- Al₂BaTe₄ (101) surface (space group P4/nbm), film thickness 5.2 Å: N12 (remark: doubtful: it includes the strain energy of another functional's geometry) specific surface energy 0.14 J/m^2